low-cristobalite SiO2(101) (single-silanol coverage: 4.9 nm⁻²), gain peak (mostly the O-H stretch of hydrogen-bonded OH bonded to Si; the higher in wavenumber of 2 such) in the infrared difference spectrum (after less before, reacting groups only, field normal to the surface, 20 cm-1 line width) of the step Sn-O-H* + HfCl4 → Sn-O-HfCl3* + HCl (earlier: SnCl4 binds at O-H and loses Cl as HCl, then H2O replaces the grafted group's Cl with OH, releasing HCl (three times)), 1.6 nm² supercell by r2SCAN+rVV10 (remark: not checked against measurements; the product may have lower forms) -> per-cell gain in infrared absorption intensity, given as that of one equally tall line 110 km/mol